r2SCAN ΔSCF gives the vacancy–oxygen complex (V_Ge–Oᵢ) in zinc-blende SiGe (No. 216) (an ordered alloy, charge 0, atom: O with 2 Si at 1.69 Å, part of the defect) (remark: such values missed their lab check; one k-point can split like atoms by about 0.3 eV) an O 1s core-level shift with respect to the oxygen interstitial in the 0 charge state of 0.89 eV, an initial-state O 1s binding-energy shift with respect to the O interstitial with charge 0 of 0.93 eV and an O 1s XPS shift due to final-state effects (referenced to interstitial oxygen in the 0 charge state) of -0.04 eV.

rev-vdW-DF2 with HSE06 band edges gives a gallium-for-aluminum substitution in normal spinel MgAl₂O₄ (each chemical potential set to the energy per atom of the pure element) (remark: not checked against measurements) a defect formation energy at mid-gap of 3.20 eV and an energetically most favorable charge state, Fermi level halfway between VBM and CBM of 0.00 e.

PBEsol gives P21/c Hf₀.₅Zr₀.₅O₂ co-doped with 12.5% Gd and 6.25% Ge on the cation sublattice, charge-compensated by vacancies on 3.12% of O sites (zero pressure, one Hf₁₃Zr₁₃Gd₄Ge₂O₆₂ SQS) (remark: not checked against measurements) a total energy relative to the ferroelectric orthorhombic phase (Pca21) of -24.7 meV per formula unit.

r²SCAN gives an O atom (bonded to 1 Ga and 3 Zn; 2.96 Å from the defect) at an O vacancy (charge +2; the missing O was bonded to 1 Ga and 3 Zn; nearest metals Ga at 2.1 Å, Zn at 2.2 Å, Zn at 2.2 Å, Zn at 2.2 Å and Ga at 3.0 Å) in amorphous Ga-Zn oxide (Ga:Zn = 1:1) (remark: such values missed their lab check; a learned potential made the glass; includes a lasting rearrangement of the glass; the sign means little, as η is near 1) an oxygen-17 quadrupolar coupling C_Q of -1.88 MHz and a quadrupole asymmetry parameter η of 0.92.

optB88-vdW//rev-vdW-DF2 predicts that Ti(C₆H₆)₂ on the N/Ti-terminated (100) surface of TiN (remark: the same calculation in rev-vdW-DF2 missed its lab check on binding energies) has a ΔG of adsorption at 200 °C and a pressure of 10 Pa, harmonic adsorbate model of 0.20 eV, a ΔG of adsorption at 300 °C and a pressure of 10 Pa, harmonic adsorbate model of 0.46 eV and a ΔG of adsorption at 400 °C and a pressure of 10 Pa, harmonic adsorbate model of 0.71 eV.

transition-state theory on RPBE//r2SCAN+rVV10 gives the reaction GeH4(g) → GeH3* + H* (dissociative adsorption) at the two atoms of one dimer (bare Ge and bare Ge) on clean Ge0.875Sn0.125(001)-2×1, strained to the lattice of Ge (−1.9%) (2.56 nm² cell) (remark: r2SCAN+rVV10 missed its lab check on barriers; one random arrangement of the alloy) a log10 of the reaction rate per free site in s⁻¹ from the gas at 1 Torr and 300 °C of -4.1, a log10 of the reaction rate per free site in s⁻¹ from the gas at 1 Torr and 400 °C of -3.0 and a log10 of the reaction rate per free site in s⁻¹ from the gas at 1 Torr and 500 °C of -2.2.

HSE06 ΔSCF on r2SCAN geometries predicts that a zirconium vacancy in zircon-type ZrSiO₄ (charge -2, atom: O with 1 O at 1.49 Å and 1 Si at 1.70 Å, 1.9 Å from the defect) (remark: such values missed their lab check) has an O 1s binding energy shift with respect to the pristine bulk of 1.74 eV.

r2SCAN-D4/SMD//B3LYP-D4 gives the aqueous-phase reaction between Si(OH)₃(NH₂) and H₂SO₄ giving Si(OH)₃(OS(O)₂(OH)) and NH₃ (1 M undissociated species in pure water, implicit solvent only) (remark: checked against only a few measurements) a change in Gibbs energy on reaction at 25 °C of -32.2 kJ/mol.

r²SCAN gives interstitial O in the Σ5 (310)[001] symmetric tilt GB of CaF2-structured CoSi₂ (most energetically favourable interstice, solute density of one atom per 0.89 nm²) (remark: not checked against measurements) an E_segr vs interstitial solute in bulk CoSi₂ (<0 = bound) of -1.50 eV.

HSE06 gives Zn on Ga's site next to Zn on Ga's site in InGaZnO4 (P2/m) (Ga and Zn ordered in rows, charge 0, spin 1, about C2h symmetry, nucleus: In with 6 O at 2.16 to 2.21 Å, 3.27 Å from the atom with the most spin, mean of 2 alike) an indium-115 quadrupole coupling constant eQV_zz/h of 180 MHz, a η of 0.29, a net spin within the atom's Voronoi cell of -0.002 electrons, a s contribution to the site's PAW-sphere spin magnetisation of -0.001 electrons and a p-orbital spin population in the atom's PAW sphere of -0.001 electrons.

transition-state theory on rev-vdW-DF2//r2SCAN+rVV10 predicts that the reaction MoCl5 → MoCl4* + Cl* at a full inhibitor layer of butylphosphonic acid (bound by BuPO3H2 + OH* → PC4H10O3* + H2O; 3.3 per nm²) on amorphous HfO2 with 6.7 OH per nm² (1.19 nm² cell, gas at 10 Pa) (remark: not checked against measurements; an unconfirmed saddle; one patch of a glass that a learned potential made; the product can fall back, so it assumes a further step that takes 1 s; with estimated vibrations) has a log10 of net reaction events per site per second at 250 °C, disregarding competing reactions of -14.9, a log10 of net reaction events per site per second at 400 °C, disregarding competing reactions of -14.6 and a log10 of net reaction events per site per second at 550 °C, disregarding competing reactions of -14.5.

HSE06-D3(BJ)//r2SCAN+rVV10 predicts that the reaction C2F3O2* + H* → CF3COOH at a full inhibitor layer of CF3COOH (bound by CF3COOH + OH* → C2O2F3* + H2O; 3.4 per nm²) on amorphous SiO2 with 4.1 OH per nm² (1.45 nm² cell) (remark: r2SCAN+rVV10 missed its lab check on layers' densities and losses; one patch of a glass that a learned potential made; the slab has a lower form) has an energy change of reaction, with the gaseous product released from the surface of 1.39 eV.

scalar-relativistic r2SCAN predicts that the Xe–Hf pair (neutral atoms, isolated) (lowest state found, V(r)/(Z_1Z_2e²/4πε_0r)) (remark: not checked against measurements) has a φ(r = 0.4 Å) of 0.0599, a φ(r = 0.45 Å) of 0.0464, a φ(r = 0.5 Å) of 0.0367, a φ(r = 0.6 Å) of 0.0241, a φ(r = 0.7 Å) of 0.0160 and a φ(r = 0.8 Å) of 0.0109.

CCSD(T)//ωB97X-D3(BJ) predicts that the gas-phase dissociative electron attachment e⁻ + Cu(NMe2) → Cu + NMe2⁻ (remark: not checked against measurements) has a thermodynamic threshold energy at 0 K of 1.59 eV.

r²SCAN predicts that an iron-for-aluminum substitution in CuAl₂ (No. 140) (remark: not checked against measurements) has an E_f − E_f,min for Fe sites, Cu-rich limit bounded by zero native defect formation energy of 0.00 eV, an E_f − E_f,min for Fe sites, Al-rich limit bounded by zero native defect formation energy of 1.32 eV and a formation energy relative to the most stable Fe site, at the midpoint of the chemical potential range of 0.65 eV.

optB88-vdW//rev-vdW-DF2 gives the decomposition step of surface-bound cyclic C(CC)CHCHCHCHCH to cyclic C(CC)CCHCHCHCH plus adsorbed H on Ru(101̄5) (remark: not checked against measurements) a ΔE of reaction with adsorbates at infinite separation of 0.05 eV.